DFT results

Sn4S6TeSe (space group Pm) / PBEsol+D3(BJ) / energy of mixing ΔE_mix (reference states: Sn₂S₃Se and Sn₂S₃Te, both in space group P21/m): 6.381 meV per atom